DFT results

r2SCAN meta-GGA gives AlHNNa in P6_3mc a cell volume per atom of 11.3 Å³/atom.
PET-OMat-S (machine-learned potential) gives MgNb2Si2 in P4/mbm a B0 of 144 GPa.
SOGGA predicts that Al3BP3Sb in Amm2 has a ΔHf of -0.20 eV atom⁻¹.
HSE06 hybrid DFT gives Au2CoNiSn8 in I4/mmm a B0 of 81 GPa.
HSE12s+SOC predicts that Sc6N3S2O in C2/m has a D(E) averaged from about 0.4 eV below to about 0.4 eV above EF of 0.249 states/eV per atom.
r2SCAN+rVV10 gives Ni4O8SiSn in F-43m (under 2 GPa pressure) a maximum spin magnetic moment on a single atom of 1.666 μ_B.
DFT-LDA predicts that Ag4Au2CaSrY4 in Imm2 has a D(E) averaged from about 0.4 eV below to about 0.4 eV above EF of 0.701 states/eV per atom.
HSE06 hybrid DFT gives Zn2SnPbSb4 in I-4 (at 3 GPa) a cell volume per atom of 30.5 Å³/atom.
HSE06 hybrid DFT gives In2B4P3Sb3 in P3m1 a cell volume per atom of 19.2 Å³/atom.
HSE06 hybrid DFT gives O7Sc2Zr2 in Fd-3m a ΔHf of -3.42 eV atom⁻¹.
DFT-LDA gives NbNi5 in Cmmm a calculated E_gap of 0.00 eV.
r2SCAN+D3(BJ) predicts that Ga2PbBr6 in R3 (-4.5% biaxial strain in the (0001) plane) has a cell volume per atom of 31.2 Å³/atom.
GGA-PBEsol gives F6NiRh in R-3 ((0001)-plane biaxial strain: -1.2%) a lowest optical-branch frequency at the BZ center (negative for an imaginary mode) of 144.6 1/cm.
GGA-PBEsol predicts that LaNS2Sc2 in P-3m1 has a single-crystal elastic constant C33 of 209.4 GPa, a single-crystal elastic constant C44 of 95.37 GPa, a Poisson's ratio (Voigt–Reuss–Hill average) of 0.255, a polycrystalline longitudinal sound velocity of 6.512 km s⁻¹, a vt (polycrystal) of 3.737 km s⁻¹ and a Debye temperature from elastic wave velocities of 481.9 K.
HISS predicts that BaBeCaSb2 in Cmc2_1 ((100)-plane biaxial strain: +1.6%) has a calculated E_gap of 0.86 eV.
r2SCAN meta-GGA predicts that CaLaPdZn in Amm2 has a ΔHf of -0.55 eV atom⁻¹.
GGA-PBEsol predicts that Na3Au2I in P4/mmm has a single-crystal elastic constant C33 of 41.02 GPa, a single-crystal elastic constant C44 of 8.42 GPa, a Poisson's ratio (Voigt–Reuss–Hill average) of 0.297, a polycrystalline longitudinal sound velocity of 2.435 km s⁻¹, a vt (polycrystal) of 1.309 km s⁻¹ and a Debye temperature from elastic wave velocities of 150.2 K.
r2SCAN meta-GGA predicts that Cd3PbSe3Te in Pmm2 ((010)-plane biaxial strain: -3%) has a cell length a of 4.344 Å, a lattice constant b of 9.513 Å, a length of lattice vector c of 6.247 Å, a ρ_calc of 5.846 g/cm3, an average distance from each atom to its closest neighbor of 2.698 Å and a min. Se–1NN distance of 2.627 Å.
PET-OMat-S (machine-learned potential) gives TaVAsP in Imm2 a ΔHf of -0.67 eV atom⁻¹.
GGA-PBEsol predicts that InGaAl2N4 in Cm has a vt (polycrystal) of 4.216 km s⁻¹ and a Debye temperature from elastic wave velocities of 612.9 K.
vdW-DF3-opt1 gives Sr2LiSi in Amm2 a D(E) averaged from about 0.2 eV below to about 0.2 eV above EF of 0.757 states/eV per atom and an average Fermi velocity of 2.581 10⁵ m/s.
r2SCAN meta-GGA gives Cd2Zn3S2Se3 in Imm2 (-0.75% uniaxial strain along [010]) a cell length a of 4.030 Å, a lattice constant b of 4.018 Å, a length of lattice vector c of 29.13 Å, a ρ_calc of 5.083 g/cm3, an average distance from each atom to its closest neighbor of 2.461 Å and a min. S–1NN distance of 2.368 Å.
MACE-MPA-0 (machine-learned potential) gives Ba2BiO2SbTe3 in Cm a B0 of 30 GPa.
GGA-PBEsol predicts that BeHPSr in P3m1 has a calculated E_gap of 1.23 eV.
r2SCAN meta-GGA gives N6Zn in C2 a largest N–ligand distance in the first coordination shell of 1.222 Å.
GGA-PBEsol gives CuPt-ordered AlInP2 in R3m (remark: without LO-TO splitting) a maximum zone-center phonon frequency (no LO-TO splitting) of 418 1/cm.
GGA-PBEsol gives Zr2AlN in R-3m (on the lattice of Zr2InN) (remark: without LO-TO splitting) a maximum zone-center phonon frequency (no LO-TO splitting) of 500 1/cm.
r2SCAN meta-GGA gives In4N2PSb in Cm a cell volume per atom of 22.2 Å³/atom.
GGA-PBEsol gives LiSiZr in P-6m2 a cell volume per atom of 15.7 Å³/atom.
r2SCAN meta-GGA predicts that HfInZn in I4mm has a ΔHf of -0.12 eV atom⁻¹.
HSE06 hybrid DFT gives Br3I2In4Tl in Imm2 a ΔE_mix vs. Immm TlIn4I5 and Immm TlIn4Br5 of 7.763 meV/atom.
HSE06 hybrid DFT gives AgAuBa2Sb2 in Pc (+1% [100] uniaxial strain) a calculated E_gap of 0.34 eV.